Simulation summary

Calculations on LaY2Fe9 in R-3m with SevenNet-l3i5 (machine-learned potential) yield an elastic modulus C44 of 24.88 GPa, a Poisson's ratio ν_H in the Hill approximation of 0.367, a polycrystalline longitudinal sound velocity of 4.374 km/s, an isotropic aggregate V_S of 2.004 km/s and a Debye temperature Θ_D from the average sound velocity of 267.9 K.
Calculations on ZrTaAl in P6_3/mmc with PET-OMAD-S (machine-learned potential) yield an elastic modulus C44 of 41.57 GPa, a Poisson's ratio ν_H in the Hill approximation of 0.324, a polycrystalline longitudinal sound velocity of 4.673 km/s, an isotropic aggregate V_S of 2.386 km/s and a Debye temperature Θ_D from the average sound velocity of 302.5 K.